Simulation summary

Crystal & Space group & Theory & E$_{form}$ [eV/atom] & lab value \\
\hline
monoclinic Al$_{2}$MgO$_{4}$ & P2$_{1}$ & r²SCAN & -3.04 & Al2MgO4 (spinel, Fd-3m): formation enthalpy -2300.3 kJ/mol (298 K, internally consistent dataset, optimised value) \\
monoclinic MgO$_{5}$ScTa & P2$_{1}$/c & r2SCAN+U & -3.45 & - \\
orthorhombic Al$_{5}$Mn$_{8}$V$_{11}$ & Cmmm & r²SCAN & -0.27 & - \\
trigonal Ba$_{2}$BrLiO$_{6}$ & P$\bar{3}$m1 & r²SCAN & -1.55 & - \\